First-principles data

Task: estimate the r²SCAN+SOC result for VTaP2 (P-3m1).
Answer: density of states within about 0.2 eV of the Fermi level 0.476 states/eV per atom and mean Fermi velocity 2.573 10⁵ m/s

Task: estimate the vdW-DF3-opt2 result for Ni4Zn3Al (I4/mmm).
Answer: density of states within about 0.2 eV of the Fermi level 0.361 states/eV per atom

Q: What does PBEsol give for Nb3B4 (Immm) ((100) biaxial strain, ε = -2.4%)?
A: The density of states within about 0.2 eV of the Fermi level is 0.273 states/eV per atom, the energy relative to the unstrained cell is 25.06 meV/atom and the mean in-plane stress, positive in tension is -16.96 GPa.

Task: estimate the AM05 result for BaAg4La (F-43m).
Answer: density of states within about 0.2 eV of the Fermi level 0.936 states/eV per atom

Task: estimate the vdW-DF3-opt2 result for ScZrRhCu (F-43m) ((001) biaxial strain, ε = +0.75%).
Answer: density of states within about 0.2 eV of the Fermi level 0.760 states/eV per atom, mean Fermi velocity 3.844 10⁵ m/s, energy relative to the unstrained cell 0.670 meV/atom and mean in-plane stress, positive in tension 1.010 GPa

Q: What does HSE06 give for HfRhPdAg (Pmmm)?
A: The density of states within about 0.2 eV of the Fermi level is 0.139 states/eV per atom, the shear modulus (Hill average) is 79.25 GPa, the Young's modulus (Hill average) is 207.4 GPa, the Poisson's ratio (Hill average) is 0.308, the longitudinal speed of sound in a polycrystal is 4.726 km/s and the transverse speed of sound in a polycrystal is 2.488 km/s.

Task: estimate the HISS result for TaRuNiZn (F-43m).
Answer: density of states within about 0.2 eV of the Fermi level 0.543 states/eV per atom, mean Fermi velocity 4.727 10⁵ m/s, elastic constant C11 153.8 GPa, elastic constant C12 276.4 GPa and elastic constant C44 115.4 GPa

Task: estimate the LDA result for SrMg6Y (P4/mmm) (using the CaMg6Y cell parameters).
Answer: density of states within about 0.2 eV of the Fermi level 0.854 states/eV per atom

Task: estimate the LAK result for Ga2AlPBi2 (I-4m2).
Answer: density of states within about 0.2 eV of the Fermi level 0.012 states/eV per atom

Task: estimate the vdW-DF2 result for BaSrPdGa (R3m) (under 4 GPa pressure).
Answer: density of states within about 0.2 eV of the Fermi level 1.045 states/eV per atom and mean Fermi velocity 2.936 10⁵ m/s

Q: What does HSE06 give for YZn2Al3 (P6/mmm)?
A: The density of states within about 0.2 eV of the Fermi level is 0.337 states/eV per atom.

Task: estimate the WC result for L12 VPd3 ([111] axis strained uniaxially by +1.5%) (remark: not the ground state).
Answer: density of states within about 0.2 eV of the Fermi level 1.213 states/eV per atom, mean Fermi velocity 2.158 10⁵ m/s, spin polarisation near the Fermi level 87.77 % and largest spin moment on one atom 1.318 μB

Q: What does PBEsol give for L21 ZrCu2In (under 4 GPa pressure)?
A: The density of states within about 0.2 eV of the Fermi level is 0.321 states/eV per atom, the mean Fermi velocity is 7.020 10⁵ m/s, the shear modulus (Hill average) is 61.57 GPa, the Young's modulus (Hill average) is 162.6 GPa, the elastic constant C11 is 199.8 GPa and the elastic constant C12 is 126.7 GPa.

Q: What does r2SCAN give for CoPt3 (Pm-3m) (-1.5% biaxial strain in the (001) plane)?
A: The density of states within about 0.2 eV of the Fermi level is 0.794 states/eV per atom, the mean Fermi velocity is 4.185 10⁵ m/s, the spin polarisation near the Fermi level is -12.29 %, the largest spin moment on one atom is 2.270 μB, the energy relative to the unstrained cell is 6.968 meV/atom and the mean in-plane stress, positive in tension is -5.342 GPa.
In the lab, unstrained CoPt3 (Cu3Au type, Pm-3m) shows an ordered moment of 1.64 μB (for Co, atomically ordered).

Q: What does optB88-vdW give for IrNiCuAl3 (P4mm)?
A: The density of states within about 0.2 eV of the Fermi level is 0.262 states/eV per atom.

Task: estimate the N12-SX result for Ba2SnNbO6 (Fm-3m) (using the Ba2SnBiO6 cell parameters).
Answer: density of states within about 0.2 eV of the Fermi level 0.165 states/eV per atom

Q: What does PBEsol give for YRhCoP2 (I-4m2) (using the CaRhCoP2 cell parameters)?
A: The density of states within about 0.2 eV of the Fermi level is 0.571 states/eV per atom, the spin polarisation near the Fermi level is 14.01 % and the largest spin moment on one atom is 0.585 μB.

Task: estimate the PBEsol+SOC result for CaNi2P2 (I4/mmm).
Answer: density of states within about 0.2 eV of the Fermi level 0.440 states/eV per atom

Q: What does PBEsol give for YNiB2 (Amm2) ([100] axis strained uniaxially by +1.5%)?
A: The density of states within about 0.2 eV of the Fermi level is 0.663 states/eV per atom, the mean Fermi velocity is 2.569 10⁵ m/s, the energy relative to the unstrained cell is 1.516 meV/atom and the uniaxial stress, positive in tension is 2.421 GPa.

Q: What does HSE06 give for ScHf4Ti (Amm2)?
A: The density of states within about 0.2 eV of the Fermi level is 0.502 states/eV per atom.

Q: What does MS1 give for MnFe2Pd3 (P4/mmm) (using the MnFe2Co3 cell parameters)?
A: The density of states within about 0.2 eV of the Fermi level is 0.718 states/eV per atom, the spin polarisation near the Fermi level is -69.67 % and the largest spin moment on one atom is 3.777 μB.

Q: What does OFR2 give for Na2BaPtO4 (I-4m2)?
A: The density of states within about 0.2 eV of the Fermi level is 1.275 states/eV per atom.

Task: estimate the HSE06 result for La6Al2O (Fm-3m) ([110] axis strained uniaxially by +0.75%).
Answer: density of states within about 0.2 eV of the Fermi level 0.710 states/eV per atom, energy relative to the unstrained cell 0.303 meV/atom and uniaxial stress, positive in tension 0.491 GPa

Task: estimate the r2SCAN result for Yb6LuScO2 (Fm-3m) (remark: doubtful).
Answer: density of states within about 0.2 eV of the Fermi level 1.026 states/eV per atom